1. SrCuSb (P63/mmc): WC enthalpy of formation -0.72 eV/atom
2. rhombohedral dibismuth triselenide (R-3m), ultrathin sheet, 1 layer: DFT-LDA energy of cleavage 0.33 J m-2
3. GeSiO4 (Cmmm): HSE06@PBE calculated E_gap 4.90 eV
4. AlIn2P2As (I-4m2), Ge substituting for As, 1 in 5: DFT (PBEsol) cell parameter a 4.079 angstrom, lattice parameter c 17.65 angstrom, mean dopant-site bond length (CN = 4) 2.576 angstrom, per-atom volume change ΔV/V_0 0.130 %
5. nickel thiogallate, In_Ga defect in a sheet, 1 in 8: DFT (PBE) (remark: not the ground state) substitution energy E_sub 0.49 eV
6. L10 NiFe (P4/mmm): DFT (PBEsol) cell parameter a 2.471 angstrom, lattice parameter c 3.523 angstrom, crystallographic density D_x 8.838 g/cm^3, mean nearest-neighbour (NN) spacing 2.471 angstrom, minimum interatomic distance 2.471 angstrom [observed: a = 2.533, c = 3.582 Å (tetrataenite, X-ray diffraction); NiFe (tetrataenite, P4/mmm): density = 8.28 g/cm³]
7. B2 YCu, (110) facet, 12.3 Å film: DFT (PBE) N(E) within ~0.2 eV of E_F 0.794 states/eV per atom
8. Ag2ClBr (R-3m): PBE+D3(BJ) average volume per atom 22.6 Å^3/atom
9. delafossite PdCoO2 (R-3m): DFT-LDA cell parameter a 2.787 angstrom, lattice parameter c 17.49 angstrom [observed: a = 2.83, c = 17.743 Å (delafossite)]
10. TiVTe4 (P2/m): r2SCAN+D3(BJ) average volume per atom 26.3 Å^3/atom
11. InBP2 (R3m), (11-20) surface, 3.7 Å film: DFT (PBEsol) electron affinity (EA) 4.27 eV
12. InSb (P3m1), Ga substituting for In, 1 in 18: PET-OMat-S (machine-learned potential) substitution energy E_sub 0.03 eV
13. In2AlGaO6 (R3), Al_In^{0} defect (site 2 of 2), 40-atom cell: HSE06@PBE calculated widest DOS gap near the Fermi level E_F 3.552 eV, calculated energy of the lowest unoccupied state relative to the highest occupied state 3.552 eV
14. MgFeF4, film, in (100) orientation,, about 10 Å thick ({110} on the underlying tetragonal axes), with Br for the outermost F: r2SCAN meta-GGA calculated E_gap 0.00 eV
15. GeSi2C2Sn (P3m1), Bi_Si defect (next to 4 C), 1 in 8: r2SCAN meta-GGA (remark: doubtful: it includes the strain energy of another functional's geometry) substitution energy E_sub 1.98 eV
16. BiSbSeTe2 (R3m): PBE+D3(BJ) C33 51.23 GPa, C44 35.84 GPa
17. Si5C2Ge3 (I-4m2), (100) surface, 5.4 Å film: DFT (PBEsol) N(E) within ~0.2 eV of E_F 0.490 states/eV per atom
18. hexagonal diamond elemental tin (P63/mmc), (10-10) facet, 8.0 Å film, hydrogen-capped: DFT (PBEsol) surface energy γ relative to the bulk crystal and gas-phase H2 0.405 J m-2
19. Tl2ClBr (R-3m): vdW-DF-C09 calculated E_gap 2.11 eV
20. GaAlAsSb (R3m), (11-20) surface, 4.2 Å film: AM05 electron affinity (EA) 3.47 eV
21. hexagonal GeSb4Te7 (P-3m1), Sn substituting for Sb (site 2 of 2), 1 in 12: rev-vdW-DF2 cell parameter a 4.289 angstrom, lattice parameter c 23.73 angstrom, mean dopant-site bond length (CN = 6) 3.140 angstrom, per-atom volume change ΔV/V_0 -0.455 %
22. Zr2Ag (I4/mmm), (001) surface, 17.9 Å film: PW91 (remark: doubtful: it includes the strain energy of another functional's geometry) E_surf 2.23 J m-2
23. Ca4Si5Ge3 (R3m): AM05 N(E) within ~0.4 eV of E_F 0.273 states/eV per atom
24. Ga2Al4As2PSb3 (Pm), Si_Ga defect (next to 1 As, 1 P and 2 Sb), 1 in 4: DFT (PBEsol) cell parameter a 7.235 angstrom, unit-cell parameter b 4.151 angstrom, lattice parameter c 10.10 angstrom, mean dopant-site bond length (CN = 4) 2.484 angstrom, per-atom volume change ΔV/V_0 -0.103 %